Calculated properties

* chd adsorbed on Ru(0001) precovered with 0.6 cymene per nm², 1.59 nm² cell, chd: 1,3-cyclohexadiene, cymene: p-cymene: r2SCAN+rVV10//rev-vdW-DF2 (remark: the same calculation in rev-vdW-DF2 missed its lab check on clean surfaces) chemisorption or physisorption energy (negative if bound) -2.53 eV
* adsorbate-free AlAs(110), reaction Te (adatom) + As (top layer) → Te (top layer) + As (adatom) (an adatom's exchange into the top layer), 1.36 nm² cell: rev-vdW-DF2//r2SCAN+rVV10 (remark: not checked against measurements) energy barrier 0.77 eV, reverse barrier height Eb,rev 0.61 eV
* reaction step from Al(CH3)2* and MoO2I2* to Al(CH3)2I* and MoO2I* on the Mo(111) facet: harmonic transition-state theory on optB88-vdW//rev-vdW-DF2 (remark: the same calculation in rev-vdW-DF2 missed its lab check on barriers; a pose with a barely broken bond is lower; the barrier may be far too high, as the path may not begin at the reactant's lowest pose; the path's real top is probably higher; only an estimate, as no saddle converged) log10(k_rev/s⁻¹) at 300 °C, per site at unit coverages 1.4
* Se-doped wurtzite Zn0.67Mg0.33O (2.08% anion substitution), stress-free, one quasi-random Zn32Mg16O47Se cell, lowest unconstrained path found for polarization reversal in 48 formula units: HSE06 on r2SCAN+rVV10 geometries calculated electronic band gap (at the transition state) 2.86 eV
* oxidation in aqueous solution of the Si-Si bond in SiHF-Si on an edge of a ten-silicon-atom cage capped with H, mimicking a (100) face, by CH3C(O)OOH together with HF, 3 further explicit waters, etchant at 1 mol/L, its parts already together, multistep oxidation: r2SCAN-D4/SMD//B3LYP-D4 (remark: this method missed its lab check) free energy of activation ΔG_act (25 °C, max. rise from reactants or any prior minimum) 41.4 kJ/mol, per-bond log10 TST rate (rate in s⁻¹) for 1 M preassociated etchant at T = 25 °C 5.5
* β-Ga2O3, Ti_Ga, on the Ga site with 6 O neighbours at a mean 2.00 Å, net spin 0 μB at charge +1 and 1 μB at charge 0: HSE06 (remark: such values missed their lab check) Franck–Condon relaxation energy in charge state +1 after a vertical transition from charge state 0 1.06 eV, Huang-Rhys parameter for charge state +1, from the relaxed geometry of charge state 0 18, effective vibrational energy ħΩ of the charge +1 state along the +1/0 configuration coordinate 54 meV, Franck–Condon relaxation energy in charge state 0 after a vertical transition from charge state +1 1.08 eV, Huang-Rhys parameter for charge state 0, from the relaxed geometry of charge state +1 19, effective vibrational energy ħΩ of the charge 0 state along the +1/0 configuration coordinate 51 meV
* gaseous Mo((CH3)3CNH)((CH3)3CN)(CH3O)Cl2: ωB97X-D3(BJ) μ 1.83 D
* bare Ir(111) surface, Cl atom (bonded to 3 Ir of the surface) of the adsorbed product of the step WCl5 → WCl4* + Cl*, coverage 0.98 per nm²: r2SCAN+rVV10 (remark: the product may have lower forms) distance from Cl to the nearest surface Ir atom 2.43 Å, d_max(Cl–Ir_surf) 2.55 Å, height relative to the topmost heavy atom of the surface before adsorption 1.9 Å
* Ti(0001) with 3.4×10¹⁴ cm⁻² I adsorbed on the terrace, etch step *TiI + *I → TiI2(g) (the Ti is an adatom, and takes I from the terrace), 1.19 nm² cell: r2SCAN+rVV10 (remark: r2SCAN+rVV10's magnetism here may be an artefact; the saddle may be that of another motion) Ti-I separation at the saddle point (bond formed in the reaction) 3.96 Å, length of the shortest of 3 scissile Ti-I bonds in the transition-state geometry 2.84 Å, length of the longest of 3 scissile Ti-I bonds in the transition-state geometry 3.58 Å, lower bound for the TS imaginary mode (magnitude) 18 cm⁻¹
* α-AlF3 (R-3c), Pb_Al: DD-RSH-CAM d_min(Pb–F), q = +1 1.98 Å, Δr(Pb) from the lattice site, q = +1 0.01 Å, d_min(Pb–F), q = 0 2.11 Å, Δr(Pb) from the lattice site, q = 0 0.01 Å, d_min(Pb–F), q = -1 2.26 Å, Δr(Pb) from the lattice site, q = -1 0.32 Å
* zinc-blende GaAs (F-43m), interstitial W, charge +3, spin 3/2, about Td symmetry, nucleus: Ga with 4 As at 2.43 to 2.51 Å, 4.73 Å from the atom with the most spin, mean of 12 alike: PBEsol on HSE06 geometries (remark: the isotropic part lacks core polarization) Fermi contact term for ⁶⁹Ga 4.77 MHz, anisotropic part (A∥ − a_iso)/2 of the ⁶⁹Ga hyperfine interaction 0.49 MHz
* a 3-atom Pt cluster on W(110), with half a layer of O in threefold hollows (2×1), lowest form found, unreacted with the surface: RPBE (remark: the same calculation in r2SCAN+rVV10 missed its lab check; rests on an intact structure that is metastable against reacting with the surface) −E_form per atom of the adsorbed cluster, relative to isolated adatoms (positive = stable) 0.12 eV, ΔE for detaching one adatom to infinite separation on the surface 0.30 eV, E_f/atom, referenced to the bulk metal 0.00 eV, per-atom atomisation energy of the adsorbed cluster into gas-phase atoms, leaving the clean slab 4.83 eV